Calculated properties

| compound | system | theory | remark | ¹⁷O quadrupolar coupling constant C_Q [MHz] |
|---|---|---|---|---|
| amorphous InGaZnO4 generated with a cooling rate of 3 K/ps | O atom (bonded to 1 Ga and 3 Zn at 1.85 to 2.27 Å), defect-free, quenched sample 7 | r²SCAN with semicore states | such values missed their lab check; a learned potential made the glass | 1.94 |